First-principles data

| crystal | space group | case | functional | remark | Si-29 contact hyperfine constant [MHz] | ²⁹Si anisotropic HFCC A_aniso (A∥ = A_iso + 2A_aniso) [MHz] |
|---|---|---|---|---|---|---|
| alpha-quartz SiO2 | P3221 | C on Si's site next to interstitial Cu, charge 0, spin 1/2, about C2 symmetry, nucleus: Si with 4 O at 1.59 to 1.67 Å, 3.76 Å from the atom with the most spin, mean of 2 alike | r2SCAN on HSE06 geometries | the isotropic part lacks core polarization | 1.12 | -0.28 |